formula, space group, lab value, method, result
Zr2BC, Cmcm, -, r2SCAN meta-GGA, D_calc 6.31 g/cm3; formation energy with respect to competing phases 66 meV/atom; atomisation energy per atom 7.18 eV atom⁻¹; Fermi-level density of states 0.33 per eV per atom
tungsten (W), "Im-3m, #229", "density 19.3 g/cm³ (cubic), cohesive energy 8.8 eV per atom (sublimation energy)", r2SCAN meta-GGA, D_calc 19.22 g/cm3; formation energy with respect to competing phases -3 meV/atom; atomisation energy per atom 7.99 eV atom⁻¹; Fermi-level density of states 0.37 per eV per atom
moganite (silica), "C2/c, #15", "SiO2 (amorphous): cohesive energy 1851.5 kJ/mol, or 6.3967 eV per atom (298 K, enthalpy of atomisation from thermochemical data); SiO2 (amorphous, fused quartz fiber): density 2.2 g/cm³", r2SCAN meta-GGA, D_calc 2.64 g/cm3; formation energy with respect to competing phases -427 meV/atom; atomisation energy per atom 6.44 eV atom⁻¹
Ti6C2N, "P42/mnm, #136", -, r2SCAN meta-GGA, D_calc 4.68 g/cm3; formation energy with respect to competing phases 4 meV/atom; atomisation energy per atom 6.33 eV atom⁻¹; Fermi-level density of states 0.57 per eV per atom
sulfospurrite (calcium sulfosilicate), -, "density 2.95 g/cm³ (silicocarnotite type, single crystal, measured density)", r2SCAN meta-GGA, D_calc 2.99 g/cm3; formation energy with respect to competing phases 2 meV/atom; atomisation energy per atom 5.88 eV atom⁻¹
In3PTe2Se, "Pmn21, #31", -, r²SCAN+rVV10, D_calc 5.41 g/cm3; atomisation energy per atom 3.18 eV atom⁻¹; Fermi-level density of states 0.005 per eV per atom
La5Si2Te2, "Cmce, #64", -, r2SCAN meta-GGA, D_calc 6.12 g/cm3; formation energy with respect to competing phases 39 meV/atom; atomisation energy per atom 4.94 eV atom⁻¹; Fermi-level density of states 0.52 per eV per atom
YNiGa, "Pnma, #62", -, r²SCAN+rVV10, D_calc 6.83 g/cm3; formation energy with respect to competing phases -28 meV/atom; atomisation energy per atom 4.76 eV atom⁻¹; Fermi-level density of states 0.59 per eV per atom
La2SnTe, "C2/c, #15", -, r²SCAN+rVV10, D_calc 6.24 g/cm3; formation energy with respect to competing phases 11 meV/atom; atomisation energy per atom 5.04 eV atom⁻¹; Fermi-level density of states 0.17 per eV per atom
Ga2SbAs, "I-42d, #122", -, r²SCAN+rVV10, D_calc 5.51 g/cm3; formation energy with respect to competing phases 17 meV/atom; atomisation energy per atom 3.29 eV atom⁻¹
Ti2Zn3Al3, "P4mm, #99", -, r2SCAN meta-GGA, D_calc 5.18 g/cm3; formation energy with respect to competing phases 11 meV/atom; atomisation energy per atom 3.46 eV atom⁻¹; Fermi-level density of states 0.34 per eV per atom
Cd2Ge2AsP3, "C2, #5", -, r²SCAN+rVV10, D_calc 4.89 g/cm3; formation energy with respect to competing phases 3 meV/atom; atomisation energy per atom 3.21 eV atom⁻¹
Sr2Cd6In, "Cmcm, #63", -, r2SCAN meta-GGA, D_calc 6.89 g/cm3; formation energy with respect to competing phases 46 meV/atom; atomisation energy per atom 1.68 eV atom⁻¹; Fermi-level density of states 0.37 per eV per atom
ZnSe, Fm-3m, "ZnSe (zincblende, F-43m): density 5.261 g/cm³, cohesive energy 2.7 eV per atom", r2SCAN meta-GGA, D_calc 6.38 g/cm3; formation energy with respect to competing phases 319 meV/atom; atomisation energy per atom 2.53 eV atom⁻¹; Fermi-level density of states 0.23 per eV per atom
SiAsS, "P-1, #2", -, r²SCAN+D4, D_calc 3.20 g/cm3; formation energy with respect to competing phases 67 meV/atom
HfZr2Ir3, Immm, -, r2SCAN meta-GGA, D_calc 14.34 g/cm3; formation energy with respect to competing phases 0 meV/atom; atomisation energy per atom 7.53 eV atom⁻¹; Fermi-level density of states 0.30 per eV per atom